Simulation summary

r2SCAN meta-GGA gives a Sc-for-In substitution in c-In2O3 (Wyckoff 24d, CN = 6 (O), d_avg = 2.19 Å) a Q_Bader(Sc), q = 0 of 2.12 e.